| Compound | Symmetry | System | Method | Remark | Substitution energy [eV] |
|---|---|---|---|---|---|
| 2H-niobium disulfide | P6_3/mmc | Li(Nb), site fraction 1/8 | MACE-MPA-0 (machine-learned potential) | doubtful: it includes the strain energy of another functional's geometry | 3.24 |
| Bi5SbSe2Te7 | P1 | P substituting for Se (next to 6 Bi), 1 in 4 | r²SCAN+D3(BJ) | - | 1.75 |
| Ti4AuZnC2 | P-6m2 | N(C), site fraction 1/8 | HSE06 | doubtful: it includes the strain energy of another functional's geometry | -1.96 |
| Sr2HgP2 | Cmc21 | Te substituting for P (8-fold site), 1 in 12 | PBEsol | doubtful | -0.13 |
| Bi3SbS2Te4 | Pm | Ge(Sb), site fraction 1/4 | HSE06+D3(BJ) | doubtful: it includes the strain energy of another functional's geometry | 0.35 |
| aluminum arsenide (AlAs) | P4_2/mnm | Si(As), site fraction 1/16 | PBEsol | - | 2.05 |
| InGa5P6 | R3 | Si(In), site fraction 1/4 | r2SCAN | doubtful | 1.29 |
| ordered Si0.5Ge0.5 | P-4m2 | Sn(Ge) (next to 2 Ge and 2 Si), site fraction 1/32 | HSE06 | - | 0.46 |
| TiMoC | R3m | Cr substituting for Mo (site 2 of 2), 1 in 8 | MACE-MPA-0 (machine-learned potential) | - | 0.42 |
| WNi4 | C2/m | Au(Ni), site fraction 1/24 | r2SCAN | - | 0.80 |
| MgAl2Se4 | - | Cd(Al) in a sheet, site fraction 1/8 | mBEEF | doubtful: it includes the strain energy of another functional's geometry | 1.82 |
| Na2AcYSe4 | P2/m | Cd(Na) (site 1 of 2), site fraction 1/8 | PET-MAD-S 1.6 (machine-learned potential) | - | 2.01 |
| Ti2CrIr | P4/mmm | Pt(Ir), site fraction 1/8 | SevenNet-l3i5 (machine-learned potential) | - | 0.24 |
| ordered Sc0.2In0.4Al0.4N | Imm2 | Pb(Al), site fraction 1/10 | r²SCAN+rVV10 | - | 5.39 |
| zincblende beryllium telluride | - | Br(Te), site fraction 1/27 | r2SCAN | doubtful | 1.58 |
| Ti8Nb2CrSb5 | C2 | Bi(Sb) (next to 2 Nb and 8 Ti), site fraction 1/10 | OFR2 | doubtful: it includes the strain energy of another functional's geometry | 1.00 |